Computed values

Compound	Symmetry	Case	Method	Result
ordered In0.5Ga0.5N	No. 160	neutral gallium antisite on the indium site (Ga_In), 28 atoms/cell	PBEsol	mean outward shift of the defect site's first shell of neighbours -0.158 Å; largest shift of a host atom 0.172 Å
fcc La	Fm-3m	(001) surface, 15.3 Å film	PBEsol	mean distance to the nearest neighbour 3.519 Å; distance between the film's outermost nuclei 12.32 Å; shortest distance between two atoms 3.514 Å